Simulation summary

r²SCAN+U predicts that quadruple perovskite NdCu₃Fe₄O₁₂ has an avg. Bader vol. (Nd) of 14.6 Å^3, an avg. Bader vol. (Cu) of 9.1 Å^3, an avg. Bader vol. (Fe) of 7.3 Å^3 and an avg. Bader vol. (O) of 11.0 Å^3.